compound & symmetry & case & method & remark & result \\
\hline
HfN & Fm-3m & free-standing 0.9 nm thick (100) film, 4 atomic layers, 300 K, current along [001] & DFT (r2SCAN) & not checked against measurements & Sharvin conductance per unit width 11.6 G₀/nm; Sharvin conductance per unit area 0.998 ×10¹⁵ S/m²; ballistic G/A as a fraction of the bulk value 0.932; fraction of bulk conductivity at the same constant scattering time 0.727 \\
hexagonal Os & P63/mmc & free-standing (0001) slab, 1.08 nm thick,, 5-atomic-layer slab, ordered O adsorption on the top side at a coverage of 7.7 × 10¹⁴ atoms/cm², conduction along [11-20] at 300 K & DFT (r2SCAN) & not checked against measurements & Sharvin conductance per unit width 14.5 G₀/nm; Sharvin conductance per unit area 1.04 ×10¹⁵ S/m²; ballistic G/A as a fraction of the bulk value 0.886; fraction of bulk conductivity at the same constant scattering time 0.618; ballistic conductance ratio G/G_clean (same crystallographic direction) 0.662 \\
cubic Al2Pt & Fm-3m & free-standing (110) slab, 0.21 nm thick,, 1 monolayer, 300 K, transport along [1-10] & PBEsol on rescaled r²SCAN geometries & not checked against measurements & Sharvin conductance per unit width 3.40 G₀/nm; Sharvin conductance per unit area 1.27 ×10¹⁵ S/m²; ballistic G/A as a fraction of the bulk value 1.42; fraction of bulk conductivity at the same constant scattering time 1.35 \\
tetragonal Al3Ru2 & I4/mmm & free-standing (110) slab, 1.31 nm thick,, 6 atomic layers thick, [1-10] transport direction, T = 300 K & PBEsol on rescaled r²SCAN geometries & not checked against measurements & Sharvin conductance per unit width 8.34 G₀/nm; Sharvin conductance per unit area 0.496 ×10¹⁵ S/m²; ballistic G/A as a fraction of the bulk value 0.957; fraction of bulk conductivity at the same constant scattering time 0.585 \\
cubic Al2Au & Fm-3m & free-standing (110) slab, 1.7 nm thick,, 8 atomic layers thick, [1-10] transport direction, T = 300 K & PBEsol on rescaled r²SCAN geometries & not checked against measurements & ballistic conductance per unit width at E − EF = -0.2 eV 15.3 G₀/nm; ballistic conductance per unit width at E − EF = -0.1 eV 15.2 G₀/nm; ballistic conductance per unit width at E − EF = +0.1 eV 14.9 G₀/nm; ballistic conductance per unit width at E − EF = +0.2 eV 14.0 G₀/nm \\
orthorhombic Si2Ti & Cmcm & free-standing (001) slab, 0.71 nm thick,, 4 atomic layers thick, [1-10] transport direction, T = 300 K & RPBE on rescaled r²SCAN geometries & not checked against measurements & ballistic conductance per unit width at E − EF = -0.2 eV 5.04 G₀/nm; ballistic conductance per unit width at E − EF = -0.1 eV 5.30 G₀/nm; ballistic conductance per unit width at E − EF = +0.1 eV 4.01 G₀/nm; ballistic conductance per unit width at E − EF = +0.2 eV 2.94 G₀/nm \\
cubic AlOs & Pm-3m & free-standing (111) slab, 1.82 nm thick,, 21-atomic-layer slab, Al termination on both surfaces, 300 K, current ∥ [10-1] & RPBE on rescaled r²SCAN geometries & not checked against measurements & ballistic conductance per unit width at E − EF = -0.2 eV 21.3 G₀/nm; ballistic conductance per unit width at E − EF = -0.1 eV 20.1 G₀/nm; ballistic conductance per unit width at E − EF = +0.1 eV 19.0 G₀/nm; ballistic conductance per unit width at E − EF = +0.2 eV 17.1 G₀/nm \\
tetragonal PTa & I41md & free-standing (001) slab, 0.57 nm thick,, 4 atomic planes, different top and bottom terminations (top: Ta), ordered array of 9 Cl adatoms per nm² on the upper surface, at 300 K, current flow in the poorer-conducting in-plane ⟨100⟩ direction & PBEsol on rescaled r²SCAN geometries & not checked against measurements & ballistic conductance per unit width at E − EF = -0.2 eV 3.65 G₀/nm; ballistic conductance per unit width at E − EF = -0.1 eV 3.08 G₀/nm; ballistic conductance per unit width at E − EF = +0.1 eV 2.82 G₀/nm; ballistic conductance per unit width at E − EF = +0.2 eV 2.51 G₀/nm \\
tetragonal NW2 & I41/amd & free-standing (001) slab, 1.18 nm thick,, 18 atomic layers, both faces W-terminated and cut 0.14 Å above the next N layer, T = 300 K, current along the more conductive in-plane <100> axis & DFT (r2SCAN) & not checked against measurements & ballistic conductance per unit width at E − EF = -0.2 eV 11.2 G₀/nm; ballistic conductance per unit width at E − EF = -0.1 eV 12.5 G₀/nm; ballistic conductance per unit width at E − EF = +0.1 eV 12.0 G₀/nm; ballistic conductance per unit width at E − EF = +0.2 eV 11.6 G₀/nm \\
HfSi2 & Cmcm & free-standing 1.89 nm thick (110) film, 32 atomic layers, both faces Si-terminated and cut 0.38 Å above the next Si layer, 300 K, current along [1-10] & DFT (r2SCAN) & not checked against measurements & ballistic conductance per unit width at E − EF = -0.2 eV 3.82 G₀/nm; ballistic conductance per unit width at E − EF = -0.1 eV 4.17 G₀/nm; ballistic conductance per unit width at E − EF = +0.1 eV 3.71 G₀/nm; ballistic conductance per unit width at E − EF = +0.2 eV 3.83 G₀/nm \\
Os2Al3 & I4/mmm & free-standing 2.83 nm thick (001) film, 20 atomic layers, both faces Al-terminated and cut 1.26 Å above the next Os layer, 300 K, current along [010] & DFT (r2SCAN) & not checked against measurements & Sharvin conductance per unit width 19.0 G₀/nm; Sharvin conductance per unit area 0.520 ×10¹⁵ S/m²; ballistic G/A as a fraction of the bulk value 0.974; fraction of bulk conductivity at the same constant scattering time 1.01 \\
tetragonal Al3Hf & I4/mmm & free-standing (101) slab, 2.96 nm thick,, Al3Ti-type (D022), 33 atomic planes, Al termination on both sides, truncated 0.90 Å above the next Al layer, 300 K, transport direction [010] & RPBE on rescaled r²SCAN geometries & not checked against measurements; partly reconstructed from the ideal cut & Sharvin conductance per unit width 15.9 G₀/nm; Sharvin conductance per unit area 0.410 ×10¹⁵ S/m²; ballistic G/A as a fraction of the bulk value 0.804; fraction of bulk conductivity at the same constant scattering time 0.678 \\
cubic NTa & Fm-3m & free-standing (100) slab, 0.88 nm thick,, 4 atomic layers thick, [011] transport direction, T = 300 K & DFT (r2SCAN) & not checked against measurements & Sharvin conductance per unit width 16.9 G₀/nm; Sharvin conductance per unit area 1.49 ×10¹⁵ S/m²; ballistic G/A as a fraction of the bulk value 0.906; fraction of bulk conductivity at the same constant scattering time 0.804 \\
cubic Pt & Fm-3m & free-standing (111) slab, 0.68 nm thick,, 3-atomic-layer slab, ordered N adsorption on the top side at a coverage of 7.5 × 10¹⁴ atoms/cm², conduction along [10-1] at 300 K & PBEsol + non-self-consistent spin-orbit coupling & not checked against measurements & Sharvin conductance per unit width 7.60 G₀/nm; Sharvin conductance per unit area 0.868 ×10¹⁵ S/m²; ballistic G/A as a fraction of the bulk value 0.492; fraction of bulk conductivity at the same constant scattering time 0.309; ballistic conductance ratio G/G_clean (same crystallographic direction) 0.542 \\
orthorhombic AlCu3 & Pmmn & free-standing (100) slab, 0.84 nm thick,, a shorter than b, 4 atomic layers, 300 K, current along [001] & PBEsol on rescaled r²SCAN geometries & not checked against measurements & Sharvin conductance per unit width 10.0 G₀/nm; Sharvin conductance per unit area 0.930 ×10¹⁵ S/m²; ballistic G/A as a fraction of the bulk value 0.972; fraction of bulk conductivity at the same constant scattering time 0.922 \\
Nb3Al & Pm-3n & free-standing 0.46 nm thick (100) film, 3 atomic layers, both faces Al/Nb-terminated, 300 K, current along the less conductive in-plane <100> axis & PBEsol on rescaled r²SCAN geometries & not checked against measurements; functionals differ widely on its moments & ballistic conductance per unit width at E − EF = -0.2 eV 3.43 G₀/nm; ballistic conductance per unit width at E − EF = -0.1 eV 4.10 G₀/nm; ballistic conductance per unit width at E − EF = +0.1 eV 4.92 G₀/nm; ballistic conductance per unit width at E − EF = +0.2 eV 4.85 G₀/nm \\
Co & Fm-3m & free-standing 1.1 nm thick (110) film, 9 atomic layers, 300 K, current along [1-10] & DFT (PBEsol) & not checked against measurements; a lower magnetic state may have been missed & ballistic conductance per unit width at E − EF = -0.2 eV 19.3 G₀/nm; ballistic conductance per unit width at E − EF = -0.1 eV 19.8 G₀/nm; ballistic conductance per unit width at E − EF = +0.1 eV 20.2 G₀/nm; ballistic conductance per unit width at E − EF = +0.2 eV 20.3 G₀/nm \\
hexagonal MoP & P-6m2 & free-standing (11-20) slab, 1.13 nm thick,, 7-atomic-layer slab, ordered F adsorption on the top side at a coverage of 5.6 × 10¹⁴ atoms/cm², conduction along [0001] at 300 K & PBEsol on rescaled r²SCAN geometries & not checked against measurements; functionals differ widely on its moments & Sharvin conductance per unit width 8.34 G₀/nm; Sharvin conductance per unit area 0.574 ×10¹⁵ S/m²; ballistic G/A as a fraction of the bulk value 0.757; fraction of bulk conductivity at the same constant scattering time 0.389 \\
Pd2Si & P-62m & free-standing 0.19 nm thick (0001) film, 1 atomic layer, both faces Pd/Si-terminated and cut 1.75 Å above the next Pd/Si layer, 300 K, current along [11-20] & DFT (r2SCAN) & not checked against measurements & ballistic conductance per unit width at E − EF = +0.1 eV 3.81 G₀/nm \\
CoSi & P213 & free-standing 1.75 nm thick (100) film, 32 atomic layers, both faces Co/Si-terminated and cut 0.87 Å above the next Co/Si layer, with 5.2 O atoms/nm² adsorbed in an ordered layer on the top face, 300 K, current along the more conductive in-plane <100> axis & DFT (r2SCAN) & not checked against measurements; magnetic here, unlike the bulk, perhaps spuriously & Sharvin conductance per unit width 3.34 G₀/nm; Sharvin conductance per unit area 0.148 ×10¹⁵ S/m²; ballistic G/A as a fraction of the bulk value 2.25; fraction of bulk conductivity at the same constant scattering time 2.40; relative contribution of the majority spin channel to the total ballistic conductance 57 % \\
tetragonal Al2Cu & I4/mcm & free-standing (101) slab, 0.75 nm thick,, atomic layers: 12, termination: Al on Cu (both surfaces), as-cut outer layer spacing: 0.34 Å, adsorbate: F (ordered, top surface), coverage: 4.3 atoms/nm², temperature: 300 K, current direction: [1-1-1] & PBEsol on rescaled r²SCAN geometries & not checked against measurements & Sharvin conductance per unit width 5.95 G₀/nm; Sharvin conductance per unit area 0.614 ×10¹⁵ S/m²; ballistic G/A as a fraction of the bulk value 0.625; fraction of bulk conductivity at the same constant scattering time 0.316; ballistic conductance ratio G/G_clean (same crystallographic direction) 0.921 \\
orthorhombic Si2Zr & Cmcm & free-standing (010) slab, 3.22 nm thick,, [100] transport at 300 K, 21 atomic layers, two Si-terminated surfaces with an as-cut outer Si–Zr interlayer distance of 2.14 Å & RPBE on rescaled r²SCAN geometries & not checked against measurements & ballistic conductance per unit width at E − EF = -0.2 eV 15.6 G₀/nm; ballistic conductance per unit width at E − EF = -0.1 eV 15.0 G₀/nm; ballistic conductance per unit width at E − EF = +0.1 eV 15.7 G₀/nm; ballistic conductance per unit width at E − EF = +0.2 eV 17.4 G₀/nm \\
Ni2Al3 & P-3m1 & free-standing 0.2 nm thick (11-20) film, 1 atomic layer, 300 K, current along [0001] & DFT (r2SCAN) & not checked against measurements & ballistic conductance per unit width at E − EF = -0.2 eV 2.99 G₀/nm; ballistic conductance per unit width at E − EF = -0.1 eV 3.59 G₀/nm; ballistic conductance per unit width at E − EF = +0.1 eV 3.05 G₀/nm; ballistic conductance per unit width at E − EF = +0.2 eV 3.26 G₀/nm \\
trigonal NTa2 & P-3m1 & free-standing (0001) slab, 2.94 nm thick,, [1-100] transport at 300 K, 18 atomic layers, two Ta-terminated surfaces with an as-cut outer Ta–N interlayer distance of 1.26 Å & PBEsol + non-self-consistent spin-orbit coupling on rescaled r²SCAN geometries & not checked against measurements & Sharvin conductance per unit width 20.0 G₀/nm; Sharvin conductance per unit area 0.529 ×10¹⁵ S/m²; ballistic G/A as a fraction of the bulk value 0.802; fraction of bulk conductivity at the same constant scattering time 0.607 \\